- Ca3Mg2Cu2As4 (P-3m1, no. 164): DFT-r2SCAN (remark: without LO-TO splitting) highest zone-center phonon 306 cm⁻¹
- BeCuP (F-43m, no. 216): DFT-PBEsol (remark: without LO-TO splitting) highest zone-center phonon 396 cm⁻¹
- LuMnNO (P4/mmm, no. 123): DFT-PBEsol (remark: not the ground state; without LO-TO splitting) highest zone-center phonon 536 cm⁻¹
- VCu (Pm-3m, no. 221), on the lattice of VRu: DFT-PBEsol (remark: without LO-TO splitting) highest zone-center phonon 170 cm⁻¹